First-principles data

tetragonal Mg₅Si₃ (I4/mcm, No. 140), Pb-for-Mg substitution (5-fold site), sublattice concentration 1/40 | r2SCAN meta-GGA | substitution energy E_sub 0.92 eV
trigonal Nb₂TaSiC₄ (P3m1, No. 156), N-for-C substitution (next to 3 Nb and 1 Si), sublattice concentration 1/16 | r²SCAN+SOC (remark: doubtful: it includes the strain energy of another functional's geometry) | substitution energy E_sub -1.76 eV
tetragonal Mg₂BaGe₂ (I4/mmm, No. 139), Sn-for-Mg substitution, sublattice concentration 1/10 | HSE06 hybrid DFT | N(E) within ~0.4 eV of E_F 0.314 states/eV per atom
MoV₂, (110)-oriented film, ~11 Å thick, outermost V replaced by Ge | r2SCAN meta-GGA | electron work function 4.20 eV
monoclinic Zn₂Pb₃S₅ (Cm, No. 8) | r2SCAN meta-GGA | length of lattice vector a 6.916 Å | unit cell dimension b 3.993 Å | unit-cell parameter c 17.95 Å
Sc3Ir3BGe2 (P31m), neutral Ge-on-Ir antisite, 27-atom cell, from the pure elements | r2SCAN meta-GGA | defect formation energy 1.57 eV
(001)-oriented monoclinic Ir₂Fe surface (C2/m, No. 12), 12.1-Å-thick slab | DFT (PBEsol) (remark: not the ground state) | theoretical band-gap energy 0.00 eV
orthorhombic TiNb₂Hf₄C₇ (Imm2, No. 44), neutral missing Hf atom (site 1 of 4), supercell size: 28 atoms, reference: pure elements | DFT (PBEsol) | defect formation energy 8.07 eV